Simulation summary

wz-GaN alloyed with P at an anion fraction of 8.33%, no external stress, supercell composition Ga<sub>48</sub>P<sub>4</sub>N<sub>44</sub> | r2SCAN+rVV10 | (Z*<sub>11</sub> + Z*<sub>22</sub>)/2 of Ga, mean, with axis 3 along c 2.64 e | average cc component of the Born effective charge tensor of Ga 2.80 e | (Z*<sub>11</sub> + Z*<sub>22</sub>)/2 of N, mean, with axis 3 along c -2.73 e | average cc component of the Born effective charge tensor of N -2.86 e | (Z*<sub>11</sub> + Z*<sub>22</sub>)/2 of P, mean, with axis 3 along c -1.60 e | average cc component of the Born effective charge tensor of P -2.15 e
Ga/V co-substituted HfO<sub>2</sub> (monoclinic, P21/c) with cation fractions of 9.38% and 9.38%, respectively, σ = 0, single SQS configuration, Hf<sub>26</sub>Ga<sub>3</sub>V<sub>3</sub>O<sub>64</sub> | r2SCAN+rVV10 | average transverse effective charge Z*<sub>T</sub> of Ga 3.44 e | average transverse effective charge Z*<sub>T</sub> of Hf 5.23 e | average transverse effective charge Z*<sub>T</sub> of V 5.42 e | average transverse effective charge Z*<sub>T</sub> of O -2.54 e